First-principles data

At the r2SCAN-D4//ωB97X-D3(BJ) level, gaseous IrOF4⁻ (triplet, anion of: tetrafluorooxoiridium) (remark: the singlet is spin-contaminated, so the true gap is probably about twice this) shows an E(singlet) − E(triplet) of 0.28 eV.
According to B2GP-PLYP-D3(BJ)//ωB97X-D3(BJ), gaseous TiCl(NH2)2⁻ (triplet, anion of: diamidochlorotitanium) (remark: the singlet is spin-contaminated, so the true gap may differ much; a ground state's spin is unsure) has an E(singlet) − E(triplet) of 0.20 eV.
According to B2GP-PLYP-D3(BJ)//ωB97X-D3(BJ), gaseous Nb(NtBu)F (name: (tert-butylimido)fluoroniobium) (remark: the singlet is spin-contaminated, so the true gap is probably about twice this) has an E(singlet) − E(triplet) of 0.17 eV.
According to ωB97M-V//ωB97X-D3(BJ), gaseous OsMe⁻ (triplet, anion of: methylosmium) (remark: the singlet is spin-contaminated, so the true gap is probably about twice this; a ground state's spin is unsure) has an E(singlet) − E(triplet) of 0.44 eV.
According to B2GP-PLYP-D3(BJ)//ωB97X-D3(BJ), gaseous RuS2 (name: ruthenium disulfide) (remark: the singlet is spin-contaminated, so the true gap is probably about twice this; a ground state's spin is unsure) has an E(singlet) − E(triplet) of 0.01 eV.
According to ωB97M-V//ωB97X-D3(BJ), gaseous IrBr3 (name: iridium tribromide) has an E(singlet) − E(triplet) of 0.17 eV and a ΔE$_{el}$(triplet → quintet) of 0.27 eV.
According to PBE0-D3(BJ)//ωB97X-D3(BJ), gaseous NiHCl (name: chlorohydridonickel) (remark: the singlet is spin-contaminated, so the true gap may differ much) has an E(singlet) − E(triplet) of 0.53 eV.
According to PBE0-D3(BJ)//ωB97X-D3(BJ), gaseous MoMe(CO)2⁺ (triplet, cation of: dicarbonyl(methyl)molybdenum) (remark: the singlet is spin-contaminated, so the true gap is probably about twice this) has an E(singlet) − E(triplet) of 0.30 eV.
At the ωB97M-V//ωB97X-D3(BJ) level, gaseous Sn(O2CH)⁻ (triplet, rearranged, anion of: (formato)tin) (remark: the singlet is spin-contaminated, so the true gap is probably about twice this) shows an E(singlet) − E(triplet) of 0.18 eV.
According to r2SCAN-D4//ωB97X-D3(BJ), gaseous RuOBr3⁺ (triplet, cation of: tribromooxoruthenium) (remark: the singlet is spin-contaminated, so the true gap is probably about twice this) has an E(singlet) − E(triplet) of 0.20 eV.
According to PBE0-D3(BJ)//ωB97X-D3(BJ), gaseous PdOBr⁻ (triplet, anion of: bromooxopalladium) (remark: the singlet is spin-contaminated, so the true gap is probably about twice this) has an E(singlet) − E(triplet) of 0.41 eV.
According to PBE0-D3(BJ)//ωB97X-D3(BJ), gaseous Mo(EtCp)(NO) (name: (ethylcyclopentadienyl)(nitrosyl)molybdenum) (remark: a ground state's spin is unsure) has an E(singlet) − E(triplet) of 0.16 eV and a ΔE$_{el}$(triplet → quintet) of 0.39 eV.
At the B2GP-PLYP-D3(BJ)//ωB97X-D3(BJ) level, gaseous Co(NH2)(chd) (name: amido(1,3-cyclohexadiene)cobalt) (remark: a ground state's spin is unsure; spin-contaminated) shows an E(singlet) − E(triplet) of -0.81 eV.
According to ωB97M-V//ωB97X-D3(BJ), gaseous MoCl3Br2⁻ (triplet, anion of: dibromotrichloromolybdenum) (remark: the singlet is spin-contaminated, so the true gap is probably about twice this) has an E(singlet) − E(triplet) of 0.48 eV.
According to ωB97M-V//ωB97X-D3(BJ), gaseous Ta(OH)2⁺ (triplet, cation of: dihydroxotantalum) (remark: the singlet is spin-contaminated, so the true gap may differ much; a ground state's spin is unsure) has an E(singlet) − E(triplet) of 0.02 eV.
According to PBE0-D3(BJ)//ωB97X-D3(BJ), gaseous In(NMe3)⁻ (triplet, anion of: (trimethylamine)indium) (remark: the singlet is spin-contaminated, so the true gap is probably about twice this; more diffuse functions might bind the anion more; the ion is at best metastable) has an E(singlet) − E(triplet) of 0.14 eV.
At the r2SCAN-D4//ωB97X-D3(BJ) level, gaseous RhCp(SMe2) (name: (cyclopentadienyl)(dimethyl sulfide)rhodium) (remark: a ground state's spin is unsure) shows an E(singlet) − E(triplet) of 0.07 eV.
According to B2GP-PLYP-D3(BJ)//ωB97X-D3(BJ), gaseous TiCpMe (name: (cyclopentadienyl)(methyl)titanium) (remark: the singlet is spin-contaminated, so the true gap is probably about twice this) has an E(singlet) − E(triplet) of 0.35 eV.
According to B2GP-PLYP-D3(BJ)//ωB97X-D3(BJ), gaseous Ti(OiPr)⁻ (triplet, anion of: isopropoxotitanium) (remark: the singlet is spin-contaminated, so the true gap is probably about twice this) has an E(singlet) − E(triplet) of 0.44 eV.
According to PBE0-D3(BJ)//ωB97X-D3(BJ), gaseous Ir(NH2)2⁺ (triplet, cation of: diamidoiridium) (remark: the singlet is spin-contaminated, so the true gap is probably about twice this; a ground state's spin is unsure) has an E(singlet) − E(triplet) of 0.09 eV.
According to r2SCAN-D4//ωB97X-D3(BJ), gaseous WCl3⁺ (triplet, cation of: tungsten trichloride) (remark: the singlet is spin-contaminated, so the true gap may differ much; a ground state's spin is unsure) has an E(singlet) − E(triplet) of 0.04 eV.
At the PBE0-D3(BJ)//ωB97X-D3(BJ) level, gaseous Ge2 (name: digermanium) (remark: the singlet is spin-contaminated, so the true gap is probably about twice this) shows an E(singlet) − E(triplet) of 0.20 eV.
At the ωB97M-V//ωB97X-D3(BJ) level, gaseous RhOBr2⁺ (triplet, cation of: dibromooxorhodium) (remark: the singlet is spin-contaminated, so the true gap is probably about twice this) shows an E(singlet) − E(triplet) of 0.13 eV.
At the ωB97M-V//ωB97X-D3(BJ) level, gaseous IrFCl2 (name: dichlorofluoroiridium) (remark: the singlet is spin-contaminated, so the true gap is probably about twice this) shows an E(singlet) − E(triplet) of 0.31 eV.
According to B2GP-PLYP-D3(BJ)//ωB97X-D3(BJ), gaseous TiCp(OMe) (name: (cyclopentadienyl)(methoxo)titanium) (remark: the singlet is spin-contaminated, so the true gap is probably about twice this) has an E(singlet) − E(triplet) of 0.35 eV.
At the B2GP-PLYP-D3(BJ)//ωB97X-D3(BJ) level, gaseous Hf(EtCp)⁻ (triplet, anion of: (ethylcyclopentadienyl)hafnium) (remark: a ground state's spin is unsure; spin-contaminated) shows an E(singlet) − E(triplet) of 0.03 eV.
According to r2SCAN-D4//ωB97X-D3(BJ), gaseous MoCl4(OiPr)⁻ (triplet, anion of: tetrachloro(isopropoxo)molybdenum) (remark: the singlet is spin-contaminated, so the true gap is probably about twice this) has an E(singlet) − E(triplet) of 0.38 eV.
According to ωB97M-V//ωB97X-D3(BJ), gaseous Bi(OtBu) (name: (tert-butoxo)bismuth) (remark: the singlet is spin-contaminated, so the true gap is probably about twice this) has an E(singlet) − E(triplet) of 0.22 eV.
At the r2SCAN-D4//ωB97X-D3(BJ) level, gaseous NI2⁻ (triplet, in loosely held pieces, anion of: nitrogen diiodide) shows an E(singlet) − E(triplet) of 0.47 eV.
At the PBE0-D3(BJ)//ωB97X-D3(BJ) level, gaseous TaCl(OEt)⁺ (triplet, cation of: chloro(ethoxo)tantalum) (remark: the singlet is spin-contaminated, so the true gap is probably about twice this; a ground state's spin is unsure) shows an E(singlet) − E(triplet) of 0.15 eV.
At the r2SCAN-D4//ωB97X-D3(BJ) level, gaseous RuOCl3⁺ (triplet, cation of: trichlorooxoruthenium) (remark: the singlet is spin-contaminated, so the true gap is probably about twice this) shows an E(singlet) − E(triplet) of 0.21 eV.
At the r2SCAN-D4//ωB97X-D3(BJ) level, gaseous WFCl (name: chlorofluorotungsten) (remark: the singlet is spin-contaminated, so the true gap is probably about twice this; a ground state's spin is unsure) shows an E(singlet) − E(triplet) of -0.13 eV.